First-principles data

compound, symmetry, functional, remark, aggregate shear-wave velocity V_S [km/s], Debye temperature derived from elastic moduli [K]
KTlCu2BrCl3, P1, HSE06, -, 0.938, 100.1
K4SnGeSe2Te2, Pm, PBEsol, -, 1.444, 144.7
Ca2SnS3, Immm, PBEsol, -, 3.147, 366.0
Ta3Mn3Ir3AlTl2, Imm2, SevenNet-0 (machine-learned potential), -, 1.381, 185.1
Ba2Sr2AsSe2I, P2/m, PET-OMat-S+D3(BJ) (machine-learned potential), -, 2.055, 207.2
Ta10VMo, I4/mmm, MACE-MPA-0 (machine-learned potential), -, 1.647, 213.2
Ga7P6As, R3m, PBEsol, -, 3.446, 416.0
MoW5Co2, P-4m2, SevenNet-0 (machine-learned potential), -, 2.292, 313.5
Mg2Si2GeO8, C2, PBEsol, -, 4.152, 653.9
Hf2RuN, Immm, r²SCAN, -, 2.561, 340.5
Gd2Co2Si5Ge, Amm2, MACE-MPA-0 (machine-learned potential), -, 3.274, 427.3
NaLa2RuO6, C2/m, HSEsol, not the ground state, 2.399, 343.1
Sc3Ag2Ir, P-3m1, PET-OMAD-S (machine-learned potential), -, 2.259, 287.8
BeHg3S2Se2, Fmm2, PET-MAD-S 1.6 (machine-learned potential), -, 1.735, 200.4
Ti10PbSi, C2/m, PET-OMAD-S (machine-learned potential), -, 2.383, 313.0
Cs3RbAu2AsP, Pm, PBEsol, -, 1.047, 108.5
Y6Zn3AlGa2, Immm, SevenNet-l3i5 (machine-learned potential), -, 1.981, 232.8
Ca2FeCo3Si4, C222, PET-OMat-S (machine-learned potential), -, 4.014, 534.4
CdHg2In3Sb3S3, Cm, PET-OMAD-S+D3(BJ) (machine-learned potential), -, 1.539, 168.0
BaAg2HfSe2S2, C2, PET-OMat-S+D3(BJ) (machine-learned potential), -, 1.197, 136.1
Zn2Cd2SeS2Te, Cm, Stillinger-Weber (force field), -, 2.559, 290.0
Pt2FePd5, I4/mmm, PET-OMat-S (machine-learned potential), -, 2.107, 284.8
MnNi4, I4/m, PBEsol, -, 3.301, 496.6
Ga3AlSbP3, Pm, PBEsol, -, 3.173, 374.3
Ag2InGaSSe3, P1, PBEsol, -, 1.716, 197.2
Zn2Cd3HgO6, P1, MACE-MPA-0+D3(BJ) (machine-learned potential), -, 1.668, 227.7
RhPt2Zn, Cmmm, HSE06, -, 2.550, 349.8
Al2AsSb, P-4m2, SCAN, -, 3.065, 342.3
CdSb2, Pna21, PBEsol, -, 1.676, 170.8
CdZn3Se2STe, Cm, PET-OMAD-S (machine-learned potential), -, 2.069, 238.2
In2Al5Sb7, R3m, r²SCAN, -, 2.502, 263.6
La2Mn2O3S2, I4/mmm, PBEsol, not the ground state, 2.225, 297.4